Compound & System & Theory & Remark & Result \\
\hline
gaseous RuCl3(NH2) & name: amidotrichlororuthenium & PBE0-D3(BJ)//ωB97X-D3(BJ) & not checked against measurements; a ground state's spin is unsure & adiabatic electron affinity (EA_a) 3.32 eV; vertical electron detachment energy of the anion 3.81 eV \\
gaseous Si(NH2)(OMe) & name: amido(methoxo)silicon & CCSD(T)//ωB97X-D3(BJ) & not checked against measurements; more diffuse functions might bind the anion more; the ion is at best metastable & adiabatic electron affinity (EA_a) -0.52 eV; vertical electron detachment energy of the anion 0.25 eV \\
gaseous CCl3O & name: trichloromethoxy radical & PBE0-D3(BJ)//ωB97X-D3(BJ) & this method's mean absolute error is over its lab check's limit & adiabatic electron affinity (EA_a) 4.71 eV \\
gaseous Se(SMe) & name: (methanethiolato)selenium & ωB97M-V//ωB97X-D3(BJ) & not checked against measurements & adiabatic electron affinity (EA_a) 1.81 eV \\
gaseous CH3NHCCHC(CH3)NCH3 & - & ωB97M-V//ωB97X-D3(BJ) & not checked against measurements & adiabatic electron affinity (EA_a) 1.33 eV \\
gaseous TiEtCl & name: chloro(ethyl)titanium & ωB97M-V//ωB97X-D3(BJ) & not checked against measurements; a ground state's spin is unsure & adiabatic electron affinity including structural rearrangement of the anion 0.67 eV; VDE of the anion after isomerisation 0.87 eV \\
gaseous HN3 & name: hydrazoic acid & CCSD(T)//ωB97X-D3(BJ) & the ion is at best metastable & adiabatic electron affinity (EA_a) -0.10 eV \\
gaseous Zn(NH2)2 & name: diamidozinc & B2GP-PLYP-D3(BJ)//ωB97X-D3(BJ) & not checked against measurements; the ion is at best metastable & adiabatic electron affinity (EA_a) -0.28 eV; vertical electron detachment energy of the anion 0.42 eV \\